DFT (r2SCAN) predicts that the recoil ejection of H from the surface of initially adsorbate-free Cu(111) slab with H added at an areal density of 9.1 nm⁻² (kick along the outward normal to the H atom, which has 3 H-Cu bonds to the surface and is outermost, 0.66 nm² cell at 0 K) has a mean H-Cu bond length between it and the substrate before the kick of 1.73 Å, a pre-kick Bader charge of the kicked H of -0.26 e and a mean Bader charge on the bonded Cu neighbors before the kick of 0.17 e.